{"formula": "C6NbZr5", "sg": "P-3m1", "xc": "optB86b-vdW", "D(E) averaged from about 0.4 eV below to about 0.4 eV above EF [states/eV per atom]": 0.228}
{"formula": "Ge3Mo8Si", "sg": "P422", "xc": "HSE06", "D(E) averaged from about 0.4 eV below to about 0.4 eV above EF [states/eV per atom]": 0.618}